Computed values

Within PET-MAD (a learned potential), K hopping along Si³⁺-O-Si⁴⁺ at a Si(111)/SiO2 interface, model A (across 22: Si-O-Si 141°) at -2.4% strain with charge +1 is found to have a form. energy (ref. atom in c-Si and same-charge host) of -6.57 eV and a migration barrier E_m of 0.898 eV.
Within PET-MAD (a learned potential), the O–Si(IV)–O migration pathway of lithium at the interface between Si(001) and SiO₂ for charge state +1 (structure B strained by -1.5%, around site 15, Si–O–Si bridges of 143° and 135°) is found to have a form. energy (ref. atom in c-Si and same-charge host) of -1.64 eV and an E_final − E_initial for the jump of 0.284 eV.
Within HSE06 (VASP, on a learned potential's structure), O hopping along O-Si⁴⁺-O at a Si(001)/SiO2 interface, model B (around 16: Si-O-Si 143° and 152°) at +2.0% strain with charge +1 is found to have a form. energy (ref. atom in c-Si and same-charge host) of 4.27 eV and an E_final − E_initial for the jump of 0.213 eV.
B hopping along Si³⁺-O-Si⁴⁺ at a Si(001)/SiO2 interface, model B (across 1: Si-O-Si 123°) with charge +1 was studied in r²SCAN (VASP, relaxed, arrangements: 3), where its form. energy (ref. atom in c-Si and same-charge host) equals 2.07 eV and its E_final − E_initial for the jump equals -0.862 eV.
the O–Si⁴⁺–O hop of hydrogen around site 16 (∠Si–O–Si = 131° and 139°) in model D of a thick Si(001)–SiO₂ interface with a net charge of +1 was studied in DFT-HSE06, where its form. energy (ref. atom in c-Si and same-charge host) equals -1.63 eV, its E_final − E_initial for the jump equals 0.442 eV and its migration barrier E_m equals 1.09 eV.
B hopping along Si³⁺-O-Ge(for Si⁴⁺) at a Si(110)/SiO2 interface, model E (across 2: Si-O-Si 121°) with charge +1 was studied in PET-MAD (a learned potential), where its form. energy (ref. atom in c-Si and same-charge host) equals 3.01 eV and its E_final − E_initial for the jump equals -0.667 eV.
Within PET-MAD (a learned potential), Mg migration in the +2 charge state along O-Si⁴⁺-O in a-SiO₂ (model A, around site 41, Si-O-Si angles 128° and 150°) is found to have a form. energy (ref. atom in c-Si and same-charge host) of -2.02 eV and an E_final − E_initial for the jump of 0.0657 eV.
Within HSE06 (VASP, on a learned potential's structure), thallium moving along the O-Al-O linkage formed by aluminum substitution for Si⁴⁺ at a rough interface between Si(001) and SiO₂, in a cell of charge -1 (around site 19, Si-O-Si angles of 142° and 132°) is found to have a form. energy (ref. atom in c-Si and same-charge host) of -1.67 eV and a migration barrier E_m of 0.0358 eV.
sulfur diffusion (charge q = +1) via the Si⁰–Si²⁺–O pathway at the +1.0% strained SiO₂/Si(001) interface (model B, entry 33, d(Si–Si) = 2.37 Å, ∠Si–O–Si = 143°) was studied in PET-MAD (a learned potential), where its form. energy (ref. atom in c-Si and same-charge host) equals -0.685 eV and its E_final − E_initial for the jump equals 1.78 eV.
Sb hopping along O-Si⁴⁺-O at a Si(110)/SiO2 interface, model E (around 25: Si-O-Si 157° and 138°) at +1.5% strain with charge +1 was studied in PET-MAD (a learned potential), where its form. energy (ref. atom in c-Si and same-charge host) equals 3.33 eV and its E_final − E_initial for the jump equals -0.108 eV.
Si hopping along O-Si⁴⁺-CH2(for O) at a rough Si(001)/SiO2 interface (around 32: Si-O-Si 163° and 128°) at +3.9% strain with charge +2 was studied in PET-MAD (a learned potential), where its form. energy (ref. atom in c-Si and same-charge host) equals 3.50 eV and its E_final − E_initial for the jump equals -0.818 eV.
Within DFT-HSE06, the P hop via Si2+–O–Si4+ (Si(001)/SiO₂ interface, model B, crossing 29, θ(Si–O–Si) = 160°, q = +1) is found to have a form. energy (ref. atom in c-Si and same-charge host) of 3.35 eV, an E_final − E_initial for the jump of 0.442 eV and a migration barrier E_m of 1.40 eV.
O hopping along C(for Si²⁺)-Ge(for Si³⁺)-O at a Si(001)/SiO2 interface, model B (entry 16: Si-Si 2.32 Å, Si-O-Si 138°) at -4.0% strain with charge +1 was studied in PET-MAD (a learned potential), where its form. energy (ref. atom in c-Si and same-charge host) equals 0.108 eV and its E_final − E_initial for the jump equals 4.88 eV.
arsenic migration in the -1 charge state along the Si⁰–Si³⁺–O pathway in model A of the interface between (111) silicon and SiO₂ (entry 13, with Si–Si distance 2.34 Å and Si–O–Si angle 133°) under an applied strain of -7.8% was studied in PET-MAD (a learned potential), where its form. energy (ref. atom in c-Si and same-charge host) equals 2.73 eV and its E_final − E_initial for the jump equals 2.67 eV.
Ca hopping along Si⁴⁺-S(for O)-Si⁴⁺ in amorphous SiO2, model A (across 22: Si-O-Si 136°) with charge +2 was studied in HSE06 (VASP, on a learned potential's structure), where its form. energy (ref. atom in c-Si and same-charge host) equals -13.2 eV and its E_final − E_initial for the jump equals 0.185 eV.